DFT results

a-SiO2 with 4.1 surface OH sites per nm², band of the Si-O stretch of OH bonded to Si (mixed with the motion of the slab's own bonds; the higher in wavenumber of 2 such; 2 modes per cell) at the reacting site after the step O-H* + SiMe3(NMe2) → O-SiMe2(NMe2)* + CH4, computational cell 1.5 nm² in area; rev-vdW-DF2 (remark: not checked against measurements; one small patch, and a learned potential made the glass; the product may have lower forms); IR intensity per cell from the dynamic dipole normal to the surface: 110 km/mol
pristine Si(001)(2×1), band of the antisymmetric Si-H stretch of SiH2 bonded to Si (one mode per cell) at the reacting site after the step Si2H6(g) → Si2H5* + H* (at the two atoms of one dimer (bare Si and bare Si)), computational cell 2.4 nm² in area; GGA-PBEsol (remark: not checked against measurements; the product may have lower forms; rough, from few k-points); sum of the two in-plane components of the infrared intensity per cell: 37 km/mol
OH/H-terminated Ge(100)-(2×1) (one of each per dimer, all OH on the same side of the dimer row), band of the rock of CH3 bonded to N (the higher in wavenumber of 2 such; 3 modes per cell) at the reacting site after the step O-H* + Hf(NEtMe)4 → O-Hf(NEtMe)3* + HNEtMe, computational cell 1.3 nm² in area; GGA-PBEsol (remark: not checked against measurements; the product may have lower forms); IR intensity per cell from the dynamic dipole normal to the surface: 7.7 km/mol
β-Si3N4(10-10) surface terminated with 4.5 NH2 and 4.5 NH per nm², band of the rock of NH2 bonded to Si (6 modes per cell), computational cell 1.3 nm² in area; GGA-PBEsol (remark: not checked against measurements); IR intensity per cell from the dynamic dipole normal to the surface: 0.3 km/mol
AlN(10-10) slab with a single H adsorbed on every top-layer N and a single NH2 on every top-layer Al, band of the antisymmetric N-H stretch of NH2 bonded to Al (one mode per cell) at the reacting site after the step N-H* + Hf(NEtMe)4 → N-Hf(NEtMe)3* + HNEtMe, computational cell 0.9 nm² in area; GGA-PBEsol (remark: not checked against measurements; the product may have lower forms; rough, from few k-points); sum of the two in-plane components of the infrared intensity per cell: 130 km/mol
bare ruthenium (0001) substrate, band of the twist of NH2 bonded to N and Ru (mixed with the rock of NH2 bonded to N and Ru; one mode per cell) at the reacting site after the step N2H4 → NHNH2* + H* (N2H4 dissociates at a bond to H), computational cell 1.0 nm² in area; rev-vdW-DF2 (remark: not checked against measurements; the product may have lower forms); IR intensity per cell from the dynamic dipole normal to the surface: 0.0 km/mol
hydroxylated wurtzite ZnO(10-10) surface with 3.0 terminal OH, 3.0 bridging OH and 3.0 adsorbed H2O per nm², band of the scissor of OH2 bonded to Zn (4 modes per cell), computational cell 1.3 nm² in area; rev-vdW-DF2 (remark: not checked against measurements); IR intensity per cell from the dynamic dipole normal to the surface: 2.1 km/mol
hydroxylated monoclinic ZrO2(-111), with 4.5 bridging OH per nm², band of the skeletal bend at Zr bonded to Cl and six O (mixed with the Hf-O stretch of O bonded to Hf and two Zr; bend of OH bonded to Hf and Zr; one mode per cell) at the reacting site after the step O-H* + HfCl4 → O-HfCl3* + HCl, 1.3 nm² cell; r2SCAN+rVV10 (remark: not checked against measurements; the product may have lower forms); IR intensity per cell from the dynamic dipole normal to the surface: 110 km/mol
GaN(0001) surface with 75% of the surface Ga sites terminated by NH2 and 25% by NH3, band of the rock of NH3 bonded to Ga (mixed with the wag of NH2 bonded to Ga; the higher in wavenumber of 2 such; 3 modes per cell), computational cell 1.0 nm² in area; rev-vdW-DF2 (remark: not checked against measurements; the slab has an unscreened polarization field); IR intensity per cell from the dynamic dipole normal to the surface: 3.0 km/mol
hydroxylated bixbyite In2O3(111), with 3.4 bridging OH per nm², band of the antisymmetric Mo-O stretch of O bonded to In and Mo (2 modes per cell) at the reacting site after the step O-H* + MoO2Cl2 → O-MoO2Cl* + HCl, 1.8 nm² cell; GGA-PBEsol (remark: not checked against measurements; noisy force constants; the product may have lower forms; rough, from few k-points); sum of the two in-plane components of the infrared intensity per cell: 900 km/mol
α-Al2O3(0001) (hydroxylated, bridging OH: 15.3 nm⁻²), band of the O-H stretch of hydrogen-bonded OH bonded to two Al (the highest in wavenumber of 3 such; one mode per cell) at the reacting site after the step O-H* + MoF6 → O-MoF5* + HF, computational cell 1.4 nm² in area; r2SCAN+rVV10 (remark: not checked against measurements; the product may have lower forms); IR intensity per cell from the dynamic dipole normal to the surface: 73 km/mol
bare copper (111) substrate, band of the C-H stretch of CH bonded to two C (4 modes per cell) at the reacting site after the step aniline → NHPh* + H* (aniline dissociates at a bond to H), computational cell 0.9 nm² in area; GGA-PBEsol (remark: not checked against measurements; the product may have lower forms); IR intensity per cell from the dynamic dipole normal to the surface: 1.0 km/mol